Task: estimate the mBEEF result for a neutral F interstitial in KCdBiCl6 (P312) (27-atom cell, from the pure elements) (remark: doubtful: it includes the strain energy of another functional's geometry).
Answer: defect formation enthalpy ΔH<sub>f</sub> -0.74 eV

Q: What does r²SCAN+D3(BJ) give for a 2D sheet of InBi<sub>2</sub>Se<sub>4</sub> (R-3m, rhombohedral) (1L)?
A: The E<sub>form</sub> is -0.40 eV per atom.

Task: estimate the hybrid DFT (HSE06) result for a Si dopant on a Ga site in In<sub>3</sub>GaAl<sub>2</sub>N<sub>6</sub> (R3, rhombohedral) (1-in-4 replacement).
Answer: substitution energy E<sub>sub</sub> 0.09 eV

Q: What does hybrid DFT (HSE06) give for a (0 1 0) slab of Mo<sub>3</sub>Ag (Cmmm, orthorhombic) (4.3 Å thick layer)?
A: The calculated band gap E<sub>g</sub> is 0.00 eV.

Task: estimate the DFT (PBEsol) result for the (001) surface of Mg2Si (Pnma) (12.0 Å film).
Answer: DOS near E<sub>F</sub> (about ±0.2 eV) 0.225 states/eV per atom

Q: What does hybrid DFT (HSE06) give for a (1 0 0) slab of NpPd<sub>2</sub>Ge<sub>2</sub> (I4/mmm, tetragonal) (4.1 Å thick layer) (remark: doubtful: it includes the strain energy of another functional's geometry)?
A: The specific surface energy is 1.22 J m⁻².

Q: What does hybrid DFT (HSE06) give for Sr2CaPdAl3Ge2 (Amm2)?
A: The volume is 22.2 Å³ per atom.

Task: estimate the hybrid DFT (HSE06) result for a (0 1 0) slab of Ba<sub>2</sub>PtAuAl<sub>4</sub> (Amm2, orthorhombic) (10.7 Å thick layer).
Answer: calculated band gap E<sub>g</sub> 0.00 eV

Task: estimate the hybrid DFT (HSE06) result for a 2D sheet of PtV<sub>2</sub>Te<sub>6</sub>.
Answer: DOS near E<sub>F</sub> (about ±0.4 eV) 0.214 states/eV per atom, near-E<sub>F</sub> spin polarization -0.81 % and largest atomic spin magnetic moment 1.974 μB

Task: estimate the r²SCAN+D3(BJ) result for a 2D sheet of NbMoS<sub>2</sub>Se<sub>2</sub> (Cm, monoclinic) (1L).
Answer: nearest-neighbor distance averaged over all atoms 2.462 Å, out-of-plane distance between the outermost atoms 3.220 Å, cell parameter a 3.335 Å and unit-cell parameter b 5.779 Å

Task: estimate the DFT (PBEsol) result for a N dopant on an O site (site 2 of 3) in SrVP<sub>2</sub>O<sub>8</sub> (C2/m, monoclinic) (1-in-24 replacement).
Answer: substitution energy E<sub>sub</sub> 4.72 eV

Task: estimate the DFT (r2SCAN) result for a neutral Al vacancy in RuCoAl (F-43m) (24-atom cell).
Answer: DOS near E<sub>F</sub> (about ±0.4 eV) 0.859 states/eV per atom, near-E<sub>F</sub> spin polarization -24.90 %, net spin magnetic moment per cell 22.5 μB and largest atomic spin magnetic moment 1.998 μB

Task: estimate the PBEsol+D3(BJ)-ATM result for neutral N in an interstitial position in NpH<sub>3</sub> (P-3m1, trigonal) (hydrogen-rich, 48 atoms/cell) (remark: doubtful: it includes the strain energy of another functional's geometry).
Answer: defect formation enthalpy ΔH<sub>f</sub> -2.96 eV

Q: What does hybrid DFT (HSE06) give for ordered Ti<sub>2</sub>MnRh<sub>2</sub>AuAl<sub>1.5</sub>Ga<sub>0.5</sub> (Fmm2, orthorhombic)?
A: The calculated band gap E<sub>g</sub> is 0.00 eV.

Task: estimate the rVV10 result for RhAg₂Cl₆ (#148).
Answer: lowest zone-center optical phonon frequency (negative if imaginary) 35.92 1/cm

Task: estimate the DFT (r2SCAN) result for a (1 0 0) slab of LaAg<sub>2</sub>Sn<sub>2</sub> (I4/mmm, tetragonal) (9.0 Å thick layer).
Answer: nearest-neighbor distance averaged over all atoms 2.869 Å, slab thickness between the outermost nuclei 7.564 Å and minimum distance between any two atoms 2.728 Å